Calculated properties

Q: What does r2SCAN+rVV10 give for ScSbF6 (P21)?
A: The calculated band gap is 4.54 eV.

Q: What does DFT-r2SCAN give for NbNi (#166) (spin-restricted)?
A: The calculated band gap is 0.00 eV.

Q: What does DFT-r2SCAN give for PbVO3 (#99)?
A: The calculated band gap is 1.15 eV.

Q: What does r2SCAN+U+rVV10 give for FeZrF7 (#14)?
A: The calculated band gap is 4.03 eV.

Q: What does r2SCAN+U+rVV10 give for BiNi3O6 (#57)?
A: The calculated band gap is 0.00 eV.

Q: What does DFT-r2SCAN give for Sr5O4 (Pmmn)?
A: The calculated band gap is 0.00 eV.

Task: estimate the r2SCAN+U result for La8Cu8MnO17 (#156).
Answer: calculated band gap 2.27 eV

Task: estimate the r2SCAN+U+rVV10 result for MgCr(CO3)2 (#5).
Answer: calculated band gap 1.86 eV

Task: estimate the HSE06+D3 result for CoIr2S5 (#15).
Answer: calculated band gap 0.75 eV

Task: estimate the DFT-r2SCAN result for Mn2Ga3 (#139).
Answer: calculated band gap 0.00 eV

Q: What does G0W0 with spin-orbit coupling give for NaBi2VO6 (#9)?
A: The calculated band gap is 4.16 eV.

Task: estimate the DD-r2SCANH result for MgAl2O4 (#31).
Answer: calculated band gap 7.94 eV

Task: estimate the DFT-HSE06 result for ZrWO4 (#12).
Answer: calculated band gap 0.87 eV

Task: estimate the r2SCAN+rVV10 result for Mn2GeSe5 (#6).
Answer: calculated band gap 0.00 eV

Q: What does DFT-r2SCAN give for MgVBe2 (P2/m)?
A: The calculated band gap is 0.00 eV.

Q: What does DFT-r2SCAN give for Ca2Cu5N3 (#65)?
A: The calculated band gap is 0.00 eV.